Simulation summary

SCAN run on C1 Si5(100) slab in Imm2, 5.3 Å thick film finished: work function = 5.24 eV